Simulation summary

When FePdSn3Pb (C2) is calculated with PBE (remark: doubtful: it includes the strain energy of another functional's geometry), the energy of mixing ΔE_mix (reference states: FePdPb4 and FePdSn4, both in space group I422) is 17.20 meV/atom.

Measurements on PbTe (Fm-3m) find an ionisation energy of 4.9 eV (photoemission threshold). We ran revTPSS on a PbTe(010) slab (P63/mmc) (d_slab = 7.7 Å) and found that its ionization potential is 4.85 eV.

When a neutral La interstitial (La_i) in BaMg4La (F-43m) (24-atom supercell, referenced to the pure elements) is calculated with PBE (remark: doubtful: it includes the strain energy of another functional's geometry), the ΔEf is 2.22 eV.

We ran r2SCAN on an Ag2PdSn(100) slab (Pmmn) (d_slab = 4.7 Å) and found that its surface energy σ is 0.82 J m⁻².

When Sn incorporated on the In sublattice (Sn_In) (site 3 of 3) in ordered In0.75Ga0.25S (P3m1) (substitution level 1/12) is calculated with revPBE+D3(BJ) (remark: doubtful: it includes the strain energy of another functional's geometry), the ΔE_sub is 1.25 eV.

When the (100) surface of CaCoNiAs2 (I-4m2) (8.0 Å film) is calculated with PBEsol, the average nearest-neighbour interatomic distance is 2.394 Å, the vertical distance between the film's topmost and bottommost nuclei is 6.703 Å and the smallest interatomic separation is 2.227 Å.

We ran MS2 on TiRuNiAl (P4mm) and found that its density of states N(E) averaged over approximately EF ± 0.4 eV is 0.386 states/eV per atom.

When Si incorporated on the C sublattice (Si_C) in CsY2CAs (P4mm) (substitution level 1/6) is calculated with HSEsol, the computed widest DOS gap near the Fermi level EF is 1.110 eV and the computed HOMO-LUMO energy gap ΔEHL is 1.110 eV.

We ran PBEsol+D3 on a neutral Mg vacancy (site 1 of 2) in Mg3ZnO4 (Cmmm) (32-atom cell) and found that its total spin moment per cell is 2 μ_B and its largest single-site spin moment (m_max) is 0.198 μ_B.

When ordered In1.5Al0.5O3 (R3) is calculated with SevenNet-0 (machine-learned potential), the c44 is 59.82 GPa, the highest Γ-point phonon frequency of the simulation cell is 596.9 cm-1, the Poisson's ratio (Hill) is 0.323, the isotropic aggregate VP is 6.167 km s⁻¹, the transverse sound velocity vt of the polycrystalline aggregate is 3.151 km s⁻¹ and the elastic Debye temperature θD is 459.0 K.

We ran PBE+D3(BJ) on a 2D slab of NbWN2Cl2 (Cm) (N = 2 layers) (remark: doubtful) and found that its work function φ is 4.07 eV.

When a CdPbSTe(11-20) slab (R3m) (d_slab = 6.3 Å) is calculated with LDA (remark: doubtful: it includes the strain energy of another functional's geometry), the surface energy σ is 0.45 J m⁻².

When ordered GaAs0.4Sb0.6 (Imm2) is calculated with r2SCAN, the lattice parameter along the a axis is 4.213 Å, the lattice constant b is 21.07 Å, the unit-cell parameter c is 5.925 Å, the ρ is 5.455 g/cc, the average nearest-neighbour interatomic distance is 2.529 Å and the smallest interatomic separation is 2.465 Å.

When Si substituting for Sb (5-fold site) in a sheet of Sb2STe2 (1 in 12) is calculated with PBE+D3(BJ), the computed widest DOS gap near the Fermi level EF is 0.415 eV and the computed HOMO-LUMO energy gap ΔEHL is 0.000 eV.

When a sheet of MnPSe3 (R-3) (2 layers) is calculated with LDA (remark: not the ground state), the net magnetic moment μ is 0.91 μB per atom.

In experiments on CdS (P63mc), the work function is 5.01 eV. We ran PBE on a rocksalt CdS(001) slab (Fm-3m) (d_slab = 8.1 Å) (remark: doubtful) and found that its work function φ is 5.06 eV.